Calculated properties

LiTlFe$_{4}$O$_{8}$ (F-43m) (temperature: 300, grain: 50) was studied in Boltzmann equation in r²SCAN+U (remark: without scattering by spins), where its Tr(κ$_{ph}$)/3 at 300 K from the phonon Boltzmann equation at the r2SCAN+U level equals 6.82 W/(m·K), its lowest directional κ$_{L}$ at 300 K (r2SCAN+U, phonon BTE) equals 6.82 W/(m·K), its κ$_{lat}$ anisotropy ratio (max/min) at 300 K from BTE calculations using r2SCAN with a Hubbard U correction equals 1.00 and its average κ$_{lat}$ (r2SCAN+U, 300 K, grain size 50 nm) equals 3.6 W/(m·K).